First-principles data

Q: What does Stillinger-Weber (force field) give for Cd4Hg2S4TeSe [P1]?
A: The lowest Γ-point phonon frequency excluding acoustic modes (imaginary reported as negative) is 63.59 cm-1.

Q: What does r2SCAN+rVV10 give for InGa4P3As2 [R3m] (+1% uniaxial strain along [11-20])?
A: The V/N is 22 Å^3/atom.

Q: What does HSE give for TaPt2 [Immm] (+3.6% shear strain between [100] and [010])?
A: The computed bandgap is 0.0 eV.

Task: estimate the r²SCAN result for Ag2Al2Se2TeS [P1].
Answer: total (electronic + ionic) dielectric constant 9

Q: What does HSE give for chromium tetraboride (CrB4) [Immm] (+0.8% uniaxial strain along [100])?
A: The computed bandgap is 0.0 eV.

Task: estimate the HSE result for LiTaNb2O8 [Cm] (remark: doubtful: it includes the strain energy of another functional's geometry).
Answer: ΔH_mix relative to LiNb3O8 (Cm) and LiTa3O8 (Cm) 9.871 meV/atom

Q: What does r²SCAN give for Ta2Al3Co3 [C222] (remark: doubtful)?
A: The magnetic moment per atom is 0.4 Bohr magnetons per atom.

Q: What does DFT-LDA give for NaMgAsO4 [I-4]?
A: The electron band mass is 0.47 m_e.

Q: What does GGA-PBEsol give for wurtzite cadmium sulphide (+1% uniaxial strain along [0001]) (remark: doubtful)?
A: The total (electronic + ionic) dielectric constant is 10.
In the lab, unstrained CdS (P63mc) shows a static permittivity of 9.5 (single crystal, surface-wave substrate).

Task: estimate the MACE-MPA-0 (machine-learned potential) result for LaGaGe [P6/mmm].
Answer: bulk modulus K 67 GPa

Task: estimate the r²SCAN result for Ca4BiTeSBr [I-4m2] (remark: doubtful).
Answer: reciprocal of the direction-averaged inverse hole effective mass 0.730 m_e

Q: What does HSE give for Sr2TaNO3 [Cmcm] (-3.6% biaxial strain in the (010) plane)?
A: The computed min. direct gap is 1.741 eV.